r2SCAN+U gives orthorhombic bismuth chromite a density of 8.80 g/cm³ and an energy above competing phases of 20 meV/atom. In the lab, BiCrO3 (perovskite, C2/c) shows a density of 8.715 g/cm³ (from unit-cell volume).

DFT (r2SCAN) predicts that cubic Ag3GeO4 [P-43n] has a formation energy of -0.76 eV/atom.